Task: estimate the r²SCAN+rVV10 result for MgCd3Se4 (#215).
Answer: formation enthalpy -0.91 eV atom⁻¹

Task: estimate the r²SCAN result for CdZnSeS (R3m).
Answer: formation enthalpy -0.79 eV atom⁻¹

When Li2O2 (P63/mmc) is measured, the formation enthalpy is -633 kJ/mol (298 K).
Task: estimate the HSE result for hexagonal lithium peroxide.
Answer: formation enthalpy -1.43 eV atom⁻¹

Task: estimate the r²SCAN result for Al16CrSn7O32 (#8).
Answer: formation enthalpy -2.68 eV atom⁻¹

Task: estimate the r²SCAN+rVV10 result for Zr3TeCl7 (#156).
Answer: formation enthalpy -1.95 eV atom⁻¹

Task: estimate the r²SCAN result for Co3InN (#221).
Answer: formation enthalpy 0.00 eV atom⁻¹

Q: What does r²SCAN give for Cd2B2O5 (P-1)?
A: The formation enthalpy is -2.06 eV atom⁻¹.

Q: What does r²SCAN give for GaNbO4 (gallium niobate) (#65)?
A: The formation enthalpy is -2.53 eV atom⁻¹.

Task: estimate the r²SCAN+U result for Li4Ti5V3O16 (#8).
Answer: formation enthalpy -2.90 eV atom⁻¹

Measurements on MgH2 (P42/mnm) find a formation enthalpy of -75.6 kJ/mol.
Task: estimate the r²SCAN result for α-MgH2 (P42/mnm).
Answer: formation enthalpy -0.27 eV atom⁻¹

Q: What does r²SCAN give for inverse trirutile Mn2TeO6 (#136)?
A: The formation enthalpy is -1.65 eV atom⁻¹.

Task: estimate the HSE06+D3 result for NbSe7F48 (#148).
Answer: formation enthalpy -1.79 eV atom⁻¹